First-principles data

* CmNi₂Pt₃ (P6/mmm, No. 191): r²SCAN ωp 4.59 eV, root-mean-square Fermi velocity 3.94 ×10⁵ m/s, product of electrical resistivity ρ and carrier mean free path λ 9.79 ×10⁻¹⁶ Ω m², smallest principal plasma frequency 4.26 eV, largest principal value of ωp 5.19 eV, resistivity × MFP along the best axis 7.20 ×10⁻¹⁶ Ω m²
* Au₂ZrMg (P4/mmm, No. 123): r²SCAN ωp 6.31 eV, root-mean-square Fermi velocity 7.80 ×10⁵ m/s, product of electrical resistivity ρ and carrier mean free path λ 10.1 ×10⁻¹⁶ Ω m², smallest principal plasma frequency 5.36 eV, largest principal value of ωp 6.74 eV, resistivity × MFP along the best axis 8.78 ×10⁻¹⁶ Ω m²
* ordered Mg₁.₅Zn₀.₅Ag₃ (P2₁/m, No. 11): r²SCAN ωp 6.93 eV, root-mean-square Fermi velocity 10.8 ×10⁵ m/s, product of electrical resistivity ρ and carrier mean free path λ 11.6 ×10⁻¹⁶ Ω m², smallest principal plasma frequency 6.28 eV, largest principal value of ωp 7.60 eV, resistivity × MFP along the best axis 9.88 ×10⁻¹⁶ Ω m²
* ordered Ti₂Ga₀.₅Al₀.₅ (P4/mmm, No. 123): r²SCAN ωp 3.59 eV, root-mean-square Fermi velocity 3.83 ×10⁵ m/s, product of electrical resistivity ρ and carrier mean free path λ 15.4 ×10⁻¹⁶ Ω m², smallest principal plasma frequency 1.49 eV, largest principal value of ωp 4.27 eV, resistivity × MFP along the best axis 11.0 ×10⁻¹⁶ Ω m²
* ZnNb₄Ti₄ (I4/mmm, No. 139): r²SCAN ωp 3.97 eV, root-mean-square Fermi velocity 2.93 ×10⁵ m/s, product of electrical resistivity ρ and carrier mean free path λ 9.77 ×10⁻¹⁶ Ω m², smallest principal plasma frequency 3.00 eV, largest principal value of ωp 5.42 eV, resistivity × MFP along the best axis 5.45 ×10⁻¹⁶ Ω m²
* Pd5Au2In (I4/mmm): r²SCAN ωp 4.11 eV, root-mean-square Fermi velocity 4.65 ×10⁵ m/s, product of electrical resistivity ρ and carrier mean free path λ 16.9 ×10⁻¹⁶ Ω m², smallest principal plasma frequency 3.35 eV, largest principal value of ωp 4.45 eV, resistivity × MFP along the best axis 14.5 ×10⁻¹⁶ Ω m²
* AuAgTiHf (P4mm, No. 99): r²SCAN ωp 3.51 eV, root-mean-square Fermi velocity 3.99 ×10⁵ m/s, product of electrical resistivity ρ and carrier mean free path λ 16.9 ×10⁻¹⁶ Ω m², smallest principal plasma frequency 2.89 eV, largest principal value of ωp 3.78 eV, resistivity × MFP along the best axis 14.4 ×10⁻¹⁶ Ω m²
* Au₆Mg₅Ca (P2/m, No. 10): r²SCAN ωp 7.07 eV, root-mean-square Fermi velocity 11.2 ×10⁵ m/s, product of electrical resistivity ρ and carrier mean free path λ 11.4 ×10⁻¹⁶ Ω m², smallest principal plasma frequency 6.89 eV, largest principal value of ωp 7.20 eV, resistivity × MFP along the best axis 11.0 ×10⁻¹⁶ Ω m²
* Ti₃Zr₂Ge₄ (P2₁/c, No. 14): r²SCAN ωp 2.52 eV, root-mean-square Fermi velocity 2.59 ×10⁵ m/s, product of electrical resistivity ρ and carrier mean free path λ 21.5 ×10⁻¹⁶ Ω m², smallest principal plasma frequency 2.10 eV, largest principal value of ωp 2.80 eV, resistivity × MFP along the best axis 17.8 ×10⁻¹⁶ Ω m²
* RuY₃ (Cmcm, No. 63): r²SCAN ωp 2.61 eV, root-mean-square Fermi velocity 2.68 ×10⁵ m/s, product of electrical resistivity ρ and carrier mean free path λ 20.8 ×10⁻¹⁶ Ω m², smallest principal plasma frequency 2.06 eV, largest principal value of ωp 3.11 eV, resistivity × MFP along the best axis 14.7 ×10⁻¹⁶ Ω m²
* Ir₅CoW₂ (Amm2, No. 38): r²SCAN ωp 2.60 eV, root-mean-square Fermi velocity 2.35 ×10⁵ m/s, product of electrical resistivity ρ and carrier mean free path λ 19.8 ×10⁻¹⁶ Ω m², smallest principal plasma frequency 2.28 eV, largest principal value of ωp 2.87 eV, resistivity × MFP along the best axis 15.4 ×10⁻¹⁶ Ω m²
* Sn₃InMg₁₂ (P4/mmm, No. 123): r²SCAN ωp 6.28 eV, root-mean-square Fermi velocity 9.97 ×10⁵ m/s, product of electrical resistivity ρ and carrier mean free path λ 13.0 ×10⁻¹⁶ Ω m², smallest principal plasma frequency 5.90 eV, largest principal value of ωp 6.47 eV, resistivity × MFP along the best axis 12.2 ×10⁻¹⁶ Ω m²